| Compound | Case | Functional | Remark | BE(O 1s) relative to E<sub>vac</sub> of the surface prior to adsorption (single-line experimental calibration) [eV] | O 1s relative binding energy (substrate line set to zero) [eV] |
|---|---|---|---|---|---|
| amorphous SiO<sub>2</sub> with 4.1 OH groups/nm² | O atom (in C4H11OSi; bonded to C and Si; accepting an H bond from O) of the adsorbed product of the step O-H* + SiMe3(OEt) → O-SiMe2(OEt)* + CH4, surface coverage 0.69 nm⁻² | PBEsol ΔSCF on r2SCAN+rVV10 geometries | its lab check passed, but had no case like this; one small patch, and a learned potential made the glass; the surface is metastable, as it has a lower form; the product may have lower forms | 538.02 | -0.14 |